Simulation summary

Task: estimate the hybrid DFT (HSE06) result for Al7Sb5As2 (space group R3m).
Answer: computed smallest direct gap 1.174 eV